DFT results

When Co2FeNi in No. 123 is calculated with EAM (force field), the volume is 11.2 Å^3/atom.